{"compound": "dehydrated amorphous SiO2 surface exposing strained silicon atoms and bearing 1.4 free OH groups per square nanometer", "system": "Cl atom (bonded to Si of the surface) of reacted Si2Cl6 (split into Cl5Si2 (on O) and Cl (on Si)), adsorbate coverage of 0.69 per nm²", "method": "r2SCAN on r2SCAN+rVV10 geometries", "remark": "one small patch, and a learned potential made the glass; the surface is metastable, as it has a lower form; other products may be lower", "Cl Bader charge (ground state) [e]": -0.76, "final-state Bader charge of Cl, including the core-hole charge [e]": 0.04, "gain in QTAIM electron population of the adsorbate due to the core hole (exaggerates the charge transfer)": 0.17}
{"compound": "bare NiSi (010) substrate (Pnma axes, b < a, c)", "system": "Cl atom (in Cl4W; bonded to W, and to Ni of the surface; one of 2 alike) of reacted WCl6 (split into Cl4W (on Ni and Si) and 2 × Cl (on Si)), adsorbate coverage of 0.89 per nm²", "method": "r2SCAN on r2SCAN+rVV10 geometries", "remark": "the thin slab distorts; the surface is metastable, as it has a lower form; other products may be lower", "Cl Bader charge (ground state) [e]": -0.53, "final-state Bader charge of Cl, including the core-hole charge [e]": -0.01, "gain in QTAIM electron population of the adsorbate due to the core hole (exaggerates the charge transfer)": 0.74, "difference between the highest and lowest initial-state Cl 2p3/2 shifts of like atoms [eV]": 0.24}
{"compound": "hydroxylated α-Al2O3(0001), with 15.3 bridging OH per nm²", "system": "Cl atom (in Cl2Ti; bonded to Ti; one of 2 alike) of the adsorbed product of the step O-H* + O-TiCl3* → (O)2TiCl2* + HCl (earlier: TiCl4 binds at O-H and loses Cl as HCl), coverage 0.73 per nm²", "method": "r2SCAN on r2SCAN+rVV10 geometries", "remark": "the product may have lower forms", "Cl Bader charge (ground state) [e]": -0.67, "final-state Bader charge of Cl, including the core-hole charge [e]": 0.07, "gain in QTAIM electron population of the adsorbate due to the core hole (exaggerates the charge transfer)": 0.27, "difference between the highest and lowest initial-state Cl 2p3/2 shifts of like atoms [eV]": 0.30}
{"compound": "Ru(0001)-p(2×2)-O (θ = 1/4, hcp sites)", "system": "Cl atom (bonded to Si; one of 3 alike) of intact adsorbed Si2Cl6, adsorbate coverage of 0.99 per nm²", "method": "r2SCAN on r2SCAN+rVV10 geometries", "remark": "at best metastable, as a reacted form is lower", "Cl Bader charge (ground state) [e]": -0.71, "final-state Bader charge of Cl, including the core-hole charge [e]": -0.03, "gain in QTAIM electron population of the adsorbate due to the core hole (exaggerates the charge transfer)": 0.66, "difference between the highest and lowest initial-state Cl 2p3/2 shifts of like atoms [eV]": 0.31}
{"compound": "adsorbate-free Mo (110) facet", "system": "Cl atom (bonded to 3 Mo of the surface; one of 2 alike) of reacted SiH2Cl2 (split into SiH2 (on Mo) and 2 × Cl (on Mo)), adsorbate coverage of 0.89 per nm²", "method": "r2SCAN on r2SCAN+rVV10 geometries", "remark": "other products may be lower", "Cl Bader charge (ground state) [e]": -0.63, "final-state Bader charge of Cl, including the core-hole charge [e]": -0.12, "gain in QTAIM electron population of the adsorbate due to the core hole (exaggerates the charge transfer)": 0.55}
{"compound": "bare Si(100) in the p(2×2) buckled-dimer reconstruction", "system": "Cl atom (bonded to Hf, and to Si of the surface; one of 2 alike) of intact adsorbed HfCl4, adsorbate coverage of 0.85 per nm²", "method": "r2SCAN on r2SCAN+rVV10 geometries", "remark": "at best metastable, as a reacted form is lower", "Cl Bader charge (ground state) [e]": -0.70, "final-state Bader charge of Cl, including the core-hole charge [e]": -0.04, "gain in QTAIM electron population of the adsorbate due to the core hole (exaggerates the charge transfer)": 0.26}
{"compound": "bare, unpassivated (110) RuAl", "system": "Cl atom (in Cl2Si; bonded to Si, and to Ru of the surface) of reacted SiCl4 (split into Cl2Si (on Ru) and 2 × Cl (on Al and Ru)), adsorbate coverage of 1.00 per nm²", "method": "r2SCAN on r2SCAN+rVV10 geometries", "remark": "other products may be lower", "Cl Bader charge (ground state) [e]": -0.70, "final-state Bader charge of Cl, including the core-hole charge [e]": -0.10, "gain in QTAIM electron population of the adsorbate due to the core hole (exaggerates the charge transfer)": 0.75}